hexagonal ordered Ta0.2Nb0.8N [P-6m2, #187], +2% uniaxial strain along [11-20], other dimensions held by DFT-PBEsol (remark: doubtful) → near-Fermi-level density of states (DOS, window half-width ≈ 0.2 eV) 0.099 states/eV per atom
Ag2BiSb [P-6m2] by DFT-PBE → near-Fermi-level density of states (DOS, window half-width ≈ 0.2 eV) 0.435 states/eV per atom, average vF 7.920 10⁵ m/s
PtSeTe, nanosheet, +0.5% biaxial strain in its plane by PBE+D3(BJ) → near-Fermi-level density of states (DOS, window half-width ≈ 0.2 eV) 0.307 states/eV per atom, energy difference ΔE with respect to the unstrained lattice 0.565 meV per atom, average in-plane stress σ2D (+ tensile, − compressive) 1.251 N/m
trigonal GeSi2C2Sn [P3m1, #156] by DFT-PBE → near-Fermi-level density of states (DOS, window half-width ≈ 0.2 eV) 0.125 states/eV per atom
monoclinic Hf2ZrTiN4 [C2/m, #12], +3% shear strain between [001] and [010] by DFT (r2SCAN) → near-Fermi-level density of states (DOS, window half-width ≈ 0.2 eV) 0.360 states/eV per atom, energy difference ΔE with respect to the unstrained lattice 5.401 meV per atom, stress in shear 5.100 GPa
B1 SiC by revTPSS → near-Fermi-level density of states (DOS, window half-width ≈ 0.2 eV) 0.124 states/eV per atom, total energy per atom referenced to the zinc-blende (B3) structure 628.9 meV per atom
cubic CoSi [Fm-3m, #225] by revPBE → near-Fermi-level density of states (DOS, window half-width ≈ 0.2 eV) 0.767 states/eV per atom, average vF 4.238 10⁵ m/s, energy relative to the P213 phase 696.8 meV per atom
rhombohedral PtPdSi4 [R-3m, #166], +4.5% shear strain between [1-100] and [0001] by RPBE → near-Fermi-level density of states (DOS, window half-width ≈ 0.2 eV) 0.425 states/eV per atom
monoclinic SnReTe4 [P2/m, #10] by DFT-PBEsol → near-Fermi-level density of states (DOS, window half-width ≈ 0.2 eV) 0.438 states/eV per atom
orthorhombic WTiSi2 [Pmm2, #25] by DFT (r2SCAN) → near-Fermi-level density of states (DOS, window half-width ≈ 0.2 eV) 0.369 states/eV per atom, average vF 6.431 10⁵ m/s
delta′-LiAl3, +1.5% uniaxial strain along [111] by PBE+D3 → near-Fermi-level density of states (DOS, window half-width ≈ 0.2 eV) 0.311 states/eV per atom, average vF 11.91 10⁵ m/s, energy difference ΔE with respect to the unstrained lattice 0.935 meV per atom, σ (uniaxial, tension positive) 1.433 GPa
monoclinic Ni3Ag3Sn2 [Pm, #6] by DFT (r2SCAN) → near-Fermi-level density of states (DOS, window half-width ≈ 0.2 eV) 0.495 states/eV per atom
monoclinic ordered PdGe0.25Si0.75 [Pm, #6] by optB86b-vdW → near-Fermi-level density of states (DOS, window half-width ≈ 0.2 eV) 0.296 states/eV per atom
orthorhombic AlB3N2As2 [Pmm2, #25] by r2SCAN+rVV10 → near-Fermi-level density of states (DOS, window half-width ≈ 0.2 eV) 0.205 states/eV per atom
CdCu3O4 [P3m1] by DFT-PBEsol → near-Fermi-level density of states (DOS, window half-width ≈ 0.2 eV) 0.997 states/eV per atom
rhombohedral TaNbMn2Ru4 [R-3m, #166], -3% biaxial strain in the (0001) plane, other dimensions held by DFT-PBE → near-Fermi-level density of states (DOS, window half-width ≈ 0.2 eV) 0.727 states/eV per atom, near-EF spin polarization 66.12 %, highest spin moment of any atom 3.340 Bohr magnetons, energy difference ΔE with respect to the unstrained lattice 48.65 meV per atom, average in-plane stress (tensile positive) -18.60 GPa